First-principles data

the gas-phase ion-pair formation e⁻ + Sc(SMe)3 → Sc(SMe)2⁺ + SMe⁻ + e⁻ by ωB97M-V//ωB97X-D3(BJ) (remark: not checked against measurements) -> 0 K thermochemical threshold energy 7.98 eV
OH-terminated α-cristobalite SiO₂(101) with 4.9 OH nm⁻² as single silanols, reaction O-H* + SiHMe3 → O-SiMe3* + H2 (first ligand exchange), computational cell spanning 1.63 nm^2 by transition-state theory on HSE06-D3(BJ)//r2SCAN+rVV10 with a ωB97M-V cluster correction (remark: r2SCAN+rVV10 missed its lab check on barriers) -> log10(k/s⁻¹) from the adsorbed state at 300 °C -2.7, log10(k/s⁻¹) from the adsorbed state at 400 °C -0.6
hafnium carbide [Fm3̄m], lithium diffusing by the vacancy mechanism, replacing hafnium, with a hafnium-site vacancy as its partner by DFT (r2SCAN) -> Bader charge on Li at the saddle point 0.85 e, m_Li at the TS 0 μB, relaxation volume at the saddle point 4.0 Å3, shortest Li–C separation in the transition-state geometry 1.94 Å
hydroxylated α-Al₂O₃(0001) slab carrying 15.3 bridging OH groups per square nanometer of surface, N atom (in a molecule with no bond to the surface; bonded to 2 H and C; accepting an H bond from O) of intact adsorbed (3-aminopropyl)triethoxysilane, at a coverage of 0.73/nm² by HSE06 ΔSCF on r2SCAN+rVV10 geometries (remark: its lab check passed, but had no case like this) -> N 1s binding energy (referenced to the vacuum level of the adsorbate-free surface, calibrated to one measured line) 403.88 eV
c-boron nitride, complex of magnesium at the boron position and hydrogen in an interstitial position (Mg_B–Hᵢ), q = +1, S = 1/2, approximate Cs symmetry by hybrid DFT (HSE06) (remark: probably depends on the cell's size) -> total spin population on the B atoms -0.02 electrons, total spin population on the H atoms 0.00 electrons, total spin population on the Mg atoms 0.02 electrons, total spin population on the N atoms 1.00 electrons
Ta(N(CH₃)₂)5(NH₃)* ⟶ Ta(N(CH₃)₂)5* + NH₃* at the N-terminated ε-phase TaN(101̄1) surface by RPBE//rev-vdW-DF2 (remark: this method puts whole depositions too far uphill) -> reaction energy E_rxn, non-interacting separate adsorbates -1.05 eV
elementary step SiH₃CH₃* → SiH₂CH₃* + H* on NiSi₂(111) (Si termination) with CH₂CHCH₂ pre-adsorbed at 5.2 per nm², periodic surface cell of 1.15 square nanometres by harmonic transition-state theory on optB88-vdW//rev-vdW-DF2 (remark: the same calculation in rev-vdW-DF2 missed its lab check on clean surfaces' barriers; the surface itself rearranges; the layer has a lower arrangement that the search missed; the search may have missed a lower arrangement of the layer) -> log10 of the forward rate coefficient in s⁻¹ at 200 °C -5.8, log10 of the forward rate coefficient in s⁻¹ at 300 °C -3.0, log10 of the forward rate coefficient in s⁻¹ at 400 °C -0.9, log10 of the reverse reaction rate per site in s⁻¹ at unit coverages and 300 °C -2.8
GaAlAs₂ (P-4m2) doped with tellurium to 3.4×10²⁰ cm⁻³ (1.56% of the arsenic sites), periodically doped ordered alloy, neutral impurities, r2SCAN cell parameters from before doping, excluding SOC by DFT (r2SCAN) (remark: the same calculation in HSE06 missed its lab check; the sampled k-points may miss some valleys) -> εF − εv 1.798 eV, energy upshift ΔE of the fundamental absorption edge 0.305 eV, optical effective mass of electrons m*_opt 0.277 m0, Drude plasma frequency 1.30 eV